DFT results

BiIr2NbS8 (space group Pmn21) | r2SCAN+D3(BJ) | mean atomic volume: 20.6 Å³ per atom
ordered Sn0.5Ge0.5Se0.75Te0.25 (space group No. 6) | rev-vdW-DF2 | mean atomic volume: 26.7 Å³ per atom